DFT results

the gas-phase dissociation SnMe(SiH3) → Sn(SiH3) + CH3 was studied in CCSD(T)//ωB97X-D3(BJ) (remark: not checked against measurements), where its energy required to break the bond at T = 0 K equals 2.28 eV.
TaF5(PH3) → TaF4(PH3) + F (gas phase) was studied in r2SCAN-D4//ωB97X-D3(BJ) (remark: not checked against measurements), where its energy required to break the bond at T = 0 K equals 6.27 eV.
Within CCSD(T)//ωB97X-D3(BJ), the gas-phase dissociation CaMe → Ca + CH3 (remark: not checked against measurements) is found to have an energy required to break the bond at T = 0 K of 1.39 eV.
Within r2SCAN-D4//ωB97X-D3(BJ), the gas-phase dissociation FeCpH(CO) → FeCpH + CO (remark: not checked against measurements) is found to have an energy required to break the bond at T = 0 K of 1.59 eV.
Within ωB97M-V//ωB97X-D3(BJ), CrO2F2 → CrO2F + F (gas phase) (remark: not checked against measurements; unsure, as CCSD(T) disagrees; the double hybrid and the other functionals disagree) is found to have an energy required to break the bond at T = 0 K of 4.06 eV.
the gas-phase dissociation TeCl(OMe) → Te(OMe) + Cl was studied in CCSD(T)//ωB97X-D3(BJ) (remark: not checked against measurements), where its energy required to break the bond at T = 0 K equals 2.72 eV.
bond breaking in a free TiH molecule to give neutral Ti and H atoms was studied in ωB97M-V//ωB97X-D3(BJ) (remark: not checked against measurements; a ground state's spin is unsure), where its energy required to break the bond at T = 0 K equals 2.27 eV.
Within CCSD(T)//ωB97X-D3(BJ), the gas-phase dissociation SnH2(NMe2) → SnH2 + NMe2 (remark: not checked against measurements) is found to have an energy required to break the bond at T = 0 K of 1.62 eV.
the gas-phase dissociation Ru(allyl)2 → Ru(allyl) + allyl was studied in PBE0-D3(BJ)//ωB97X-D3(BJ) (remark: not checked against measurements; a ground state's spin is unsure), where its energy required to break the bond at T = 0 K equals 3.06 eV.
the gas-phase dissociation ZnH(SMe) → Zn(SMe) + H was studied in ωB97M-V//ωB97X-D3(BJ) (remark: not checked against measurements), where its energy required to break the bond at T = 0 K equals 3.35 eV.
the gas-phase dissociation InMe2 → InMe + CH3 was studied in B2GP-PLYP-D3(BJ)//ωB97X-D3(BJ) (remark: not checked against measurements), where its energy required to break the bond at T = 0 K equals 1.00 eV.
Within CCSD(T)//ωB97X-D3(BJ), the gas-phase dissociation MeSH → CH2SH + H (parent molecule: methanethiol) (remark: not checked against measurements) is found to have an energy required to break the bond at T = 0 K of 4.03 eV.
Within CCSD(T)//ωB97X-D3(BJ), CF3CH2 → CF3CH + H (gas phase) (parent molecule: 2,2,2-trifluoroethyl radical) (remark: not checked against measurements) is found to have an energy required to break the bond at T = 0 K of 4.78 eV.
Within PBE0-D3(BJ)//ωB97X-D3(BJ), the gas-phase dissociation Si(OMe)2(OEt) → Si(OMe)2 + OEt (remark: not checked against measurements; a structure keeps a stray imaginary mode) is found to have an energy required to break the bond at T = 0 K of 2.74 eV.
Within B2GP-PLYP-D3(BJ)//ωB97X-D3(BJ), the gas-phase dissociation ZrCl3(NHMe) → ZrCl3 + NHMe (remark: not checked against measurements) is found to have an energy required to break the bond at T = 0 K of 4.13 eV.
InF2(NH2) → InF(NH2) + F (gas phase) was studied in CCSD(T)//ωB97X-D3(BJ) (remark: not checked against measurements), where its energy required to break the bond at T = 0 K equals 4.69 eV.
Within r2SCAN-D4//ωB97X-D3(BJ), RhOBr → RhO + Br (gas phase) (remark: not checked against measurements) is found to have an energy required to break the bond at T = 0 K of 3.03 eV.
the gas-phase dissociation TaCl4(OAc) → TaCl3(OAc) + Cl was studied in r2SCAN-D4//ωB97X-D3(BJ) (remark: not checked against measurements), where its energy required to break the bond at T = 0 K equals 4.04 eV.
Within B2GP-PLYP-D3(BJ)//ωB97X-D3(BJ), SiO(OH)2 → Si(OH)2 + O (gas phase) (remark: not checked against measurements) is found to have an energy required to break the bond at T = 0 K of 5.72 eV.
Within ωB97M-V//ωB97X-D3(BJ), the gas-phase dissociation HfMeCl → HfMe + Cl (remark: not checked against measurements) is found to have an energy required to break the bond at T = 0 K of 5.18 eV.
Within CCSD(T)//ωB97X-D3(BJ), the gas-phase reaction Mg(allyl) → Mg + allyl (remark: not checked against measurements) is found to have an energy required to break the bond at T = 0 K of 0.58 eV.
Within ωB97M-V//ωB97X-D3(BJ), the gas-phase dissociation GeMe3Br → GeMe3 + Br (remark: not checked against measurements) is found to have an energy required to break the bond at T = 0 K of 3.82 eV.
Within r2SCAN-D4//ωB97X-D3(BJ), the unimolecular gas-phase decomposition of AlCl3(CO) to AlCl3 + CO (remark: not checked against measurements) is found to have an energy required to break the bond at T = 0 K of 0.57 eV.
Within ωB97M-V//ωB97X-D3(BJ), the gas-phase dissociation AlCl(OiPr) → AlCl + OiPr (remark: not checked against measurements) is found to have an energy required to break the bond at T = 0 K of 2.66 eV.